Simulation summary

[r2SCAN] ScZnCuSe3 (space group Cm): ⟨dNN⟩ (Sc site, 4-fold coordination) = 2.576 Å